the gas-phase ligand exchange SiCl4 + AlH3 → SiHCl3 + AlH2Cl | transition-state theory with Eckart tunneling on PBE0-D3(BJ)//ωB97X-D3(BJ) (remark: not checked against measurements) | common logarithm of the high-pressure limiting rate coefficient in cm³ molecule⁻¹ s⁻¹ at 100 °C: -13.3 | common logarithm of the high-pressure limiting rate coefficient in cm³ molecule⁻¹ s⁻¹ at 200 °C: -13.3 | common logarithm of the high-pressure limiting rate coefficient in cm³ molecule⁻¹ s⁻¹ at 300 °C: -13.3 | common logarithm of the high-pressure limiting rate coefficient in cm³ molecule⁻¹ s⁻¹ at 400 °C: -13.2
gas-phase addition Ta((CH3)3CN)(N(CH3)2)3 + BH3 → TaH(BH2NC(CH3)3)(N(CH3)2)3 | transition-state theory with Eckart tunneling on ωB97M-V//ωB97X-D3(BJ) (remark: not checked against measurements; in ωB97M-V at 300 °C it's limited by collisions, so only an upper bound; part of the path wasn't followed, so the barrier may be higher; overstated, as the saddle lies below the reactants; may be far slower at low pressure; the pair may be trapped as a complex) | common logarithm of the high-pressure limiting rate coefficient in cm³ molecule⁻¹ s⁻¹ at 100 °C: -9.2 | common logarithm of the high-pressure limiting rate coefficient in cm³ molecule⁻¹ s⁻¹ at 200 °C: -9.2 | common logarithm of the high-pressure limiting rate coefficient in cm³ molecule⁻¹ s⁻¹ at 300 °C: -9.1 | common logarithm of the high-pressure limiting rate coefficient in cm³ molecule⁻¹ s⁻¹ at 400 °C: -9.1
gas-phase reaction WO2Cl2 + HI → WO2ClI + HCl | transition-state theory with Eckart tunneling on PBE0-D3(BJ)//ωB97X-D3(BJ) (remark: the same calculation in ωB97M-V missed its lab check on rates) | common logarithm of the high-pressure limiting rate coefficient in cm³ molecule⁻¹ s⁻¹ at 100 °C: -20.4 | common logarithm of the high-pressure limiting rate coefficient in cm³ molecule⁻¹ s⁻¹ at 200 °C: -18.9 | common logarithm of the high-pressure limiting rate coefficient in cm³ molecule⁻¹ s⁻¹ at 300 °C: -17.9 | common logarithm of the high-pressure limiting rate coefficient in cm³ molecule⁻¹ s⁻¹ at 400 °C: -17.2
insertion channel of the gas-phase SiH2 + SiH3CH3 reaction leading to CH3SiH2SiH3 | transition-state theory with Eckart tunneling on PW6B95-D3(BJ)//ωB97X-D3(BJ) (remark: the same calculation in ωB97M-V missed its lab check on rates; in ωB97M-V at 300 °C it's limited by collisions, so only an upper bound; overstated, as the saddle lies below the reactants; may be far slower at low pressure) | common logarithm of the high-pressure limiting rate coefficient in cm³ molecule⁻¹ s⁻¹ at 100 °C: -9.3 | common logarithm of the high-pressure limiting rate coefficient in cm³ molecule⁻¹ s⁻¹ at 200 °C: -9.2 | common logarithm of the high-pressure limiting rate coefficient in cm³ molecule⁻¹ s⁻¹ at 300 °C: -9.2 | common logarithm of the high-pressure limiting rate coefficient in cm³ molecule⁻¹ s⁻¹ at 400 °C: -9.2
gas-phase reaction Mo(MeCp)(CO)(NO) + B(OH)(OSiH3)2 → MoH(OB(OSiH3)2)(MeCp)(CO)(NO), second reactant: a molecular model of boron's hydroxyl; surface modeled: silica | transition-state theory with Eckart tunneling on r2SCAN-D4//ωB97X-D3(BJ) (remark: not checked against measurements) | common logarithm of the high-pressure limiting rate coefficient in cm³ molecule⁻¹ s⁻¹ at 100 °C: -11.8 | common logarithm of the high-pressure limiting rate coefficient in cm³ molecule⁻¹ s⁻¹ at 200 °C: -12.7 | common logarithm of the high-pressure limiting rate coefficient in cm³ molecule⁻¹ s⁻¹ at 300 °C: -13.3 | common logarithm of the high-pressure limiting rate coefficient in cm³ molecule⁻¹ s⁻¹ at 400 °C: -13.8
gas-phase protolysis CoCp(CO)2 + CH3OH → Co(CH3O)(CO)2 + CpH | transition-state theory with Eckart tunneling on r2SCAN-D4//ωB97X-D3(BJ) (remark: the same calculation in ωB97M-V missed its lab check on rates; needs a change of spin, so may be far slower) | log10 of the high-pressure-limit rate constant (cm³ molecule⁻¹ s⁻¹) for the triplet pathway at 100 °C: -31.8 | log10 of the high-pressure-limit rate constant (cm³ molecule⁻¹ s⁻¹) for the triplet pathway at 200 °C: -27.8 | log10 of the high-pressure-limit rate constant (cm³ molecule⁻¹ s⁻¹) for the triplet pathway at 300 °C: -25.3 | log10 of the high-pressure-limit rate constant (cm³ molecule⁻¹ s⁻¹) for the triplet pathway at 400 °C: -23.4
insertion channel of the gas-phase SiHCl + SiH(CH3)3 reaction leading to CH3Si(CH3)2SiH2Cl | transition-state theory with Eckart tunneling on PBE0-D3(BJ)//ωB97X-D3(BJ) (remark: the same calculation in ωB97M-V missed its lab check on rates; overstated, as the saddle lies below the reactants; may be far slower at low pressure) | common logarithm of the high-pressure limiting rate coefficient in cm³ molecule⁻¹ s⁻¹ at 100 °C: -9.7 | common logarithm of the high-pressure limiting rate coefficient in cm³ molecule⁻¹ s⁻¹ at 200 °C: -10.4 | common logarithm of the high-pressure limiting rate coefficient in cm³ molecule⁻¹ s⁻¹ at 300 °C: -11.0 | common logarithm of the high-pressure limiting rate coefficient in cm³ molecule⁻¹ s⁻¹ at 400 °C: -11.5
gas-phase ligand exchange Rh(CH2CHCHCH2)Cp + Al(CH3)3 → Rh(CH2CHCHCH2)(CH3) + Al(CH3)2Cp | transition-state theory with Eckart tunneling on PBE0-D3(BJ)//ωB97X-D3(BJ) (remark: not checked against measurements; in ωB97M-V at 300 °C it's limited by the products' separation, so only an upper bound) | common logarithm of the high-pressure limiting rate coefficient in cm³ molecule⁻¹ s⁻¹ at 100 °C: -33.4 | common logarithm of the high-pressure limiting rate coefficient in cm³ molecule⁻¹ s⁻¹ at 200 °C: -28.0 | common logarithm of the high-pressure limiting rate coefficient in cm³ molecule⁻¹ s⁻¹ at 300 °C: -24.4 | common logarithm of the high-pressure limiting rate coefficient in cm³ molecule⁻¹ s⁻¹ at 400 °C: -21.9
the gas-phase silylation IrCl3 + Si2H6 → Ir(SiH3)Cl2 + SiH3Cl | transition-state theory with Eckart tunneling on PBE0-D3(BJ)//ωB97X-D3(BJ) (remark: not checked against measurements; overstated, as the saddle lies below the reactants; strong spin-orbit coupling is left out) | common logarithm of the high-pressure limiting rate coefficient in cm³ molecule⁻¹ s⁻¹ at 100 °C: -9.5 | common logarithm of the high-pressure limiting rate coefficient in cm³ molecule⁻¹ s⁻¹ at 200 °C: -9.5 | common logarithm of the high-pressure limiting rate coefficient in cm³ molecule⁻¹ s⁻¹ at 300 °C: -9.8 | common logarithm of the high-pressure limiting rate coefficient in cm³ molecule⁻¹ s⁻¹ at 400 °C: -10.4
gas-phase reaction MoOF4 + Si(NH2)(OSiH3)3 → MoO(NH2)F3 + SiF(OSiH3)3, second reactant: a molecular model of an amino group on oxide; surface modeled: silicon oxynitride | transition-state theory with Eckart tunneling on PBE0-D3(BJ)//ωB97X-D3(BJ) (remark: not checked against measurements; overstated, as the saddle lies below the reactants) | common logarithm of the high-pressure limiting rate coefficient in cm³ molecule⁻¹ s⁻¹ at 100 °C: -16.6 | common logarithm of the high-pressure limiting rate coefficient in cm³ molecule⁻¹ s⁻¹ at 200 °C: -16.8 | common logarithm of the high-pressure limiting rate coefficient in cm³ molecule⁻¹ s⁻¹ at 300 °C: -16.9 | common logarithm of the high-pressure limiting rate coefficient in cm³ molecule⁻¹ s⁻¹ at 400 °C: -16.9
addition reaction MoO2F2 + Si2H6 → MoO(SiH3O)(SiH3)F2 in the gas phase | transition-state theory with Eckart tunneling on r2SCAN-D4//ωB97X-D3(BJ) (remark: not checked against measurements; may be far slower at low pressure) | common logarithm of the high-pressure limiting rate coefficient in cm³ molecule⁻¹ s⁻¹ at 100 °C: -30.1 | common logarithm of the high-pressure limiting rate coefficient in cm³ molecule⁻¹ s⁻¹ at 200 °C: -26.9 | common logarithm of the high-pressure limiting rate coefficient in cm³ molecule⁻¹ s⁻¹ at 300 °C: -24.7 | common logarithm of the high-pressure limiting rate coefficient in cm³ molecule⁻¹ s⁻¹ at 400 °C: -23.2
gas-phase protolysis Pt(CH3)3Cp + CH3OH → Pt(CH3O)(CH3)2Cp + CH4 | transition-state theory with Eckart tunneling on r2SCAN-D4//ωB97X-D3(BJ) (remark: the same calculation in ωB97M-V missed its lab check on rates) | common logarithm of the high-pressure limiting rate coefficient in cm³ molecule⁻¹ s⁻¹ at 100 °C: -35.5 | common logarithm of the high-pressure limiting rate coefficient in cm³ molecule⁻¹ s⁻¹ at 200 °C: -31.3 | common logarithm of the high-pressure limiting rate coefficient in cm³ molecule⁻¹ s⁻¹ at 300 °C: -28.4 | common logarithm of the high-pressure limiting rate coefficient in cm³ molecule⁻¹ s⁻¹ at 400 °C: -26.3
the gas-phase ligand exchange SiH(CH3)3 + BH3 → SiH2(CH3)2 + BH2CH3 | transition-state theory with Eckart tunneling on ωB97M-V//ωB97X-D3(BJ) (remark: not checked against measurements) | common logarithm of the high-pressure limiting rate coefficient in cm³ molecule⁻¹ s⁻¹ at 100 °C: -20.5 | common logarithm of the high-pressure limiting rate coefficient in cm³ molecule⁻¹ s⁻¹ at 200 °C: -19.1 | common logarithm of the high-pressure limiting rate coefficient in cm³ molecule⁻¹ s⁻¹ at 300 °C: -18.1 | common logarithm of the high-pressure limiting rate coefficient in cm³ molecule⁻¹ s⁻¹ at 400 °C: -17.4
gas-phase ligand-exchange reaction SiH2Cl2 + AlCl3 → SiHCl3 + AlHCl2 | transition-state theory with Eckart tunneling on PW6B95-D3(BJ)//ωB97X-D3(BJ) (remark: not checked against measurements) | common logarithm of the high-pressure limiting rate coefficient in cm³ molecule⁻¹ s⁻¹ at 100 °C: -23.2 | common logarithm of the high-pressure limiting rate coefficient in cm³ molecule⁻¹ s⁻¹ at 200 °C: -21.4 | common logarithm of the high-pressure limiting rate coefficient in cm³ molecule⁻¹ s⁻¹ at 300 °C: -20.3 | common logarithm of the high-pressure limiting rate coefficient in cm³ molecule⁻¹ s⁻¹ at 400 °C: -19.5
gas-phase reaction HN(CH3)2 + Si(CH3)(OSiH3)3 → CH4 + Si(OSiH3)3(N(CH3)2), second reactant: a molecular model of a methyl; surface modeled: a low-k organosilicate | transition-state theory with Eckart tunneling on ωB97M-V//ωB97X-D3(BJ) (remark: not checked against measurements) | common logarithm of the high-pressure limiting rate coefficient in cm³ molecule⁻¹ s⁻¹ at 100 °C: -38.8 | common logarithm of the high-pressure limiting rate coefficient in cm³ molecule⁻¹ s⁻¹ at 200 °C: -33.7 | common logarithm of the high-pressure limiting rate coefficient in cm³ molecule⁻¹ s⁻¹ at 300 °C: -30.4 | common logarithm of the high-pressure limiting rate coefficient in cm³ molecule⁻¹ s⁻¹ at 400 °C: -27.9
gas-phase reaction MoO2Cl2 + C6H5OH → MoO(OC6H5)(OH)Cl2, second reactant: a molecular model of a phenolic hydroxyl; surface modeled: an oxidised carbon mask, or a resist | transition-state theory with Eckart tunneling on ωB97M-V//ωB97X-D3(BJ) (remark: not checked against measurements) | common logarithm of the high-pressure limiting rate coefficient in cm³ molecule⁻¹ s⁻¹ at 100 °C: -25.6 | common logarithm of the high-pressure limiting rate coefficient in cm³ molecule⁻¹ s⁻¹ at 200 °C: -23.6 | common logarithm of the high-pressure limiting rate coefficient in cm³ molecule⁻¹ s⁻¹ at 300 °C: -22.3 | common logarithm of the high-pressure limiting rate coefficient in cm³ molecule⁻¹ s⁻¹ at 400 °C: -21.3
gas-phase reaction between WBr5 and CH3 yielding WBr4 and CH3Br by abstraction | transition-state theory with Eckart tunneling on ωB97M-V//ωB97X-D3(BJ) (remark: not checked against measurements; overstated, as the saddle lies below the reactants; strong spin-orbit coupling is left out) | common logarithm of the high-pressure limiting rate coefficient in cm³ molecule⁻¹ s⁻¹ at 100 °C: -13.1 | common logarithm of the high-pressure limiting rate coefficient in cm³ molecule⁻¹ s⁻¹ at 200 °C: -12.9 | common logarithm of the high-pressure limiting rate coefficient in cm³ molecule⁻¹ s⁻¹ at 300 °C: -12.8 | common logarithm of the high-pressure limiting rate coefficient in cm³ molecule⁻¹ s⁻¹ at 400 °C: -12.7
the gas-phase reaction Hf(CH3O)(MeCp)2(CH3) + SiH3NHSiH3 → Hf(N(SiH3)2)(MeCp)2(CH3) + CH3OH, second reactant: a molecular model of an imide bridge; surface modeled: silicon nitride | transition-state theory with Eckart tunneling on ωB97M-V//ωB97X-D3(BJ) (remark: not checked against measurements) | common logarithm of the high-pressure limiting rate coefficient in cm³ molecule⁻¹ s⁻¹ at 100 °C: -25.6 | common logarithm of the high-pressure limiting rate coefficient in cm³ molecule⁻¹ s⁻¹ at 200 °C: -23.9 | common logarithm of the high-pressure limiting rate coefficient in cm³ molecule⁻¹ s⁻¹ at 300 °C: -22.7 | common logarithm of the high-pressure limiting rate coefficient in cm³ molecule⁻¹ s⁻¹ at 400 °C: -21.9
abstraction reaction NiCl2 + H → NiCl + HCl in the gas phase | transition-state theory with Eckart tunneling on ωB97M-V//ωB97X-D3(BJ) (remark: not checked against measurements; in ωB97M-V at 300 °C it's limited by collisions, so only an upper bound; overstated, as the saddle lies below the reactants) | common logarithm of the high-pressure limiting rate coefficient in cm³ molecule⁻¹ s⁻¹ at 100 °C: -8.7 | common logarithm of the high-pressure limiting rate coefficient in cm³ molecule⁻¹ s⁻¹ at 200 °C: -8.6 | common logarithm of the high-pressure limiting rate coefficient in cm³ molecule⁻¹ s⁻¹ at 300 °C: -8.6 | common logarithm of the high-pressure limiting rate coefficient in cm³ molecule⁻¹ s⁻¹ at 400 °C: -8.5
silyl-transfer reaction SnCl2 + SiH4 → Sn(SiH3)Cl + HCl in the gas phase | transition-state theory with Eckart tunneling on ωB97M-V//ωB97X-D3(BJ) (remark: not checked against measurements) | common logarithm of the high-pressure limiting rate coefficient in cm³ molecule⁻¹ s⁻¹ at 100 °C: -33.1 | common logarithm of the high-pressure limiting rate coefficient in cm³ molecule⁻¹ s⁻¹ at 200 °C: -28.7 | common logarithm of the high-pressure limiting rate coefficient in cm³ molecule⁻¹ s⁻¹ at 300 °C: -25.8 | common logarithm of the high-pressure limiting rate coefficient in cm³ molecule⁻¹ s⁻¹ at 400 °C: -23.8
gas-phase reaction MoO2I2 + N2H4 → MoO2(NH2NH)I + HI | transition-state theory with Eckart tunneling on r2SCAN-D4//ωB97X-D3(BJ) (remark: the same calculation in ωB97M-V missed its lab check on rates) | common logarithm of the high-pressure limiting rate coefficient in cm³ molecule⁻¹ s⁻¹ at 100 °C: -14.3 | common logarithm of the high-pressure limiting rate coefficient in cm³ molecule⁻¹ s⁻¹ at 200 °C: -14.5 | common logarithm of the high-pressure limiting rate coefficient in cm³ molecule⁻¹ s⁻¹ at 300 °C: -14.6 | common logarithm of the high-pressure limiting rate coefficient in cm³ molecule⁻¹ s⁻¹ at 400 °C: -14.7
gas-phase reaction Al(CH3)3 + HCOOH → Al(HCOO)(CH3)2 + CH4 | transition-state theory with Eckart tunneling on PBE0-D3(BJ)//ωB97X-D3(BJ) (remark: the same calculation in ωB97M-V missed its lab check on rates; in ωB97M-V at 300 °C it's limited by collisions, so only an upper bound; overstated, as the saddle lies below the reactants) | common logarithm of the high-pressure limiting rate coefficient in cm³ molecule⁻¹ s⁻¹ at 100 °C: -9.4 | common logarithm of the high-pressure limiting rate coefficient in cm³ molecule⁻¹ s⁻¹ at 200 °C: -9.3 | common logarithm of the high-pressure limiting rate coefficient in cm³ molecule⁻¹ s⁻¹ at 300 °C: -9.3 | common logarithm of the high-pressure limiting rate coefficient in cm³ molecule⁻¹ s⁻¹ at 400 °C: -9.3
gas-phase ligand-exchange reaction WF6 + SiCl4 → WClF5 + SiCl3F | transition-state theory with Eckart tunneling on r2SCAN-D4//ωB97X-D3(BJ) (remark: not checked against measurements) | common logarithm of the high-pressure limiting rate coefficient in cm³ molecule⁻¹ s⁻¹ at 100 °C: -33.3 | common logarithm of the high-pressure limiting rate coefficient in cm³ molecule⁻¹ s⁻¹ at 200 °C: -29.3 | common logarithm of the high-pressure limiting rate coefficient in cm³ molecule⁻¹ s⁻¹ at 300 °C: -26.7 | common logarithm of the high-pressure limiting rate coefficient in cm³ molecule⁻¹ s⁻¹ at 400 °C: -24.9
the gas-phase silylation SiBr4 + SiH4 → SiH3SiBr3 + HBr | transition-state theory with Eckart tunneling on PBE0-D3(BJ)//ωB97X-D3(BJ) (remark: not checked against measurements) | common logarithm of the high-pressure limiting rate coefficient in cm³ molecule⁻¹ s⁻¹ at 100 °C: -43.8 | common logarithm of the high-pressure limiting rate coefficient in cm³ molecule⁻¹ s⁻¹ at 200 °C: -37.2 | common logarithm of the high-pressure limiting rate coefficient in cm³ molecule⁻¹ s⁻¹ at 300 °C: -32.8 | common logarithm of the high-pressure limiting rate coefficient in cm³ molecule⁻¹ s⁻¹ at 400 °C: -29.7
gas-phase protolysis MoO2Br2 + HN(CH3)2 → MoO2(N(CH3)2)Br + HBr | transition-state theory with Eckart tunneling on r2SCAN-D4//ωB97X-D3(BJ) (remark: the same calculation in ωB97M-V missed its lab check on rates) | common logarithm of the high-pressure limiting rate coefficient in cm³ molecule⁻¹ s⁻¹ at 100 °C: -17.8 | common logarithm of the high-pressure limiting rate coefficient in cm³ molecule⁻¹ s⁻¹ at 200 °C: -17.1 | common logarithm of the high-pressure limiting rate coefficient in cm³ molecule⁻¹ s⁻¹ at 300 °C: -16.6 | common logarithm of the high-pressure limiting rate coefficient in cm³ molecule⁻¹ s⁻¹ at 400 °C: -16.2
silyl-transfer reaction SiCl4 + SiH2Cl2 → SiHCl2SiCl3 + HCl in the gas phase | transition-state theory with Eckart tunneling on r2SCAN-D4//ωB97X-D3(BJ) (remark: not checked against measurements) | common logarithm of the high-pressure limiting rate coefficient in cm³ molecule⁻¹ s⁻¹ at 100 °C: -49.6 | common logarithm of the high-pressure limiting rate coefficient in cm³ molecule⁻¹ s⁻¹ at 200 °C: -42.1 | common logarithm of the high-pressure limiting rate coefficient in cm³ molecule⁻¹ s⁻¹ at 300 °C: -37.1 | common logarithm of the high-pressure limiting rate coefficient in cm³ molecule⁻¹ s⁻¹ at 400 °C: -33.6
the gas-phase reaction CH3CH2SH + SiF(OSiH3)3 → HF + Si(OSiH3)3(SCH2CH3), second reactant: a molecular model of a fluoride; surface modeled: silica | transition-state theory with Eckart tunneling on ωB97M-V//ωB97X-D3(BJ) (remark: not checked against measurements) | common logarithm of the high-pressure limiting rate coefficient in cm³ molecule⁻¹ s⁻¹ at 100 °C: -38.8 | common logarithm of the high-pressure limiting rate coefficient in cm³ molecule⁻¹ s⁻¹ at 200 °C: -34.1 | common logarithm of the high-pressure limiting rate coefficient in cm³ molecule⁻¹ s⁻¹ at 300 °C: -31.0 | common logarithm of the high-pressure limiting rate coefficient in cm³ molecule⁻¹ s⁻¹ at 400 °C: -28.7
gas-phase oxidative addition Ir(acac)(CO) + N2H4 → Ir(acac)(NH2)2(CO), acac: acetylacetonate | transition-state theory with Eckart tunneling on PW6B95-D3(BJ)//ωB97X-D3(BJ) (remark: the same calculation in ωB97M-V missed its lab check on rates; spin-contaminated; may be far slower at low pressure) | common logarithm of the high-pressure limiting rate coefficient in cm³ molecule⁻¹ s⁻¹ at 100 °C: -15.3 | common logarithm of the high-pressure limiting rate coefficient in cm³ molecule⁻¹ s⁻¹ at 200 °C: -15.1 | common logarithm of the high-pressure limiting rate coefficient in cm³ molecule⁻¹ s⁻¹ at 300 °C: -14.9 | common logarithm of the high-pressure limiting rate coefficient in cm³ molecule⁻¹ s⁻¹ at 400 °C: -14.7
gas-phase protolysis Ru(EtCp)(dmpd) + N2H4 → Ru(NH2NH)(EtCp) + Hdmpd, Hdmpd: 2,4-dimethyl-1,3-pentadiene, dmpd: 2,4-dimethylpentadienyl | transition-state theory with Eckart tunneling on PBE0-D3(BJ)//ωB97X-D3(BJ) (remark: the same calculation in ωB97M-V missed its lab check on rates) | common logarithm of the high-pressure limiting rate coefficient in cm³ molecule⁻¹ s⁻¹ at 100 °C: -27.9 | common logarithm of the high-pressure limiting rate coefficient in cm³ molecule⁻¹ s⁻¹ at 200 °C: -23.6 | common logarithm of the high-pressure limiting rate coefficient in cm³ molecule⁻¹ s⁻¹ at 300 °C: -21.8 | common logarithm of the high-pressure limiting rate coefficient in cm³ molecule⁻¹ s⁻¹ at 400 °C: -20.7
gas-phase oxidative addition of Si2H6 to [Ir(acac)(cod)] to give [Ir(SiH3)2(acac)(cod)], acac: acetylacetonate, cod: 1,5-cyclooctadiene | transition-state theory with Eckart tunneling on PW6B95-D3(BJ)//ωB97X-D3(BJ) (remark: the same calculation in ωB97M-V missed its lab check on rates; may be far slower at low pressure) | common logarithm of the high-pressure limiting rate coefficient in cm³ molecule⁻¹ s⁻¹ at 100 °C: -20.3 | common logarithm of the high-pressure limiting rate coefficient in cm³ molecule⁻¹ s⁻¹ at 200 °C: -19.2 | common logarithm of the high-pressure limiting rate coefficient in cm³ molecule⁻¹ s⁻¹ at 300 °C: -18.5 | common logarithm of the high-pressure limiting rate coefficient in cm³ molecule⁻¹ s⁻¹ at 400 °C: -18.0
gas-phase reaction SiH3N(CH3)2 + HI → SiH3I + HN(CH3)2 | transition-state theory with Eckart tunneling on CCSD(T)//ωB97X-D3(BJ) (remark: the same calculation in ωB97M-V missed its lab check on rates; overstated, as the saddle lies below the reactants; its basis overbinds saddles with such heavy atoms, so the barrier is probably too low) | common logarithm of the high-pressure limiting rate coefficient in cm³ molecule⁻¹ s⁻¹ at 100 °C: -11.9 | common logarithm of the high-pressure limiting rate coefficient in cm³ molecule⁻¹ s⁻¹ at 200 °C: -12.3 | common logarithm of the high-pressure limiting rate coefficient in cm³ molecule⁻¹ s⁻¹ at 300 °C: -12.6 | common logarithm of the high-pressure limiting rate coefficient in cm³ molecule⁻¹ s⁻¹ at 400 °C: -12.8
silyl-transfer reaction MoO2F2 + SiH4 → MoO2(SiH3)F + HF in the gas phase | transition-state theory with Eckart tunneling on ωB97M-V//ωB97X-D3(BJ) (remark: not checked against measurements) | common logarithm of the high-pressure limiting rate coefficient in cm³ molecule⁻¹ s⁻¹ at 100 °C: -36.5 | common logarithm of the high-pressure limiting rate coefficient in cm³ molecule⁻¹ s⁻¹ at 200 °C: -31.5 | common logarithm of the high-pressure limiting rate coefficient in cm³ molecule⁻¹ s⁻¹ at 300 °C: -28.1 | common logarithm of the high-pressure limiting rate coefficient in cm³ molecule⁻¹ s⁻¹ at 400 °C: -25.7